| Compound | Symmetry | Case | Theory | Remark | Minimum stable charge state [e] |
|---|---|---|---|---|---|
| B-Ta2O5 | C2/c | Re on Ta's site | HSE06 hybrid DFT | a charge may not be stable | -3 |
| HfZrO4 | Cmmm, orthorhombic | In atom occupying a Zr lattice site | HSE06 hybrid DFT | a lower state may be missing; a further charge may be stable; not checked against measurements | -1 |
| alpha-GeTe | - | Ru interstitial defect | HSE06 hybrid DFT | a lower state may be missing; a charge may not be stable; a further charge may be stable; this method missed its lab check | -2 |
| 2H-MoS2 | P63/mmc | interstitial Mn | r2SCAN+rVV10 with HSE06 band edges | a lower state may be missing; a charge may not be stable | -2 |
| wurtzite ZnO | - | Mn atom occupying a Zn lattice site | HSE06 hybrid DFT | this method missed its lab check | 0.00 |
| diamond-cubic Ge | - | Gd on a lattice site | DD-RSH-CAM | this method missed its lab check | -1 |
| zinc blende AlAs | - | Sn atom occupying an As lattice site | DD-RSH-CAM | this method missed its lab check | -1 |
| GeSi3 | P-4m2, tetragonal | Cu atom occupying a Ge lattice site, ordered alloy | HSE06 hybrid DFT | a charge may not be stable; a further charge may be stable; this method missed its lab check | -2 |
| MgO | Fm-3m, cubic | Cu atom occupying a Mg lattice site | r2SCAN with HSE06 band edges | this method missed its lab check | -1 |
| wurtzite CdSe | P6_3mc, hexagonal | Si atom occupying a Se lattice site | r2SCAN+rVV10 with HSE06 band edges | a further charge may be stable | -1 |
| normal spinel MgAl2O4 | - | As interstitial defect | HSE06 hybrid DFT | a lower state may be missing; the guest may have taken a host atom's site; this method missed its lab check | -3 |
| 2H-WS2 | P63/mmc | Rh on W's site | HSE06 hybrid DFT | a charge may not be stable; a lower state may be missing | -2 |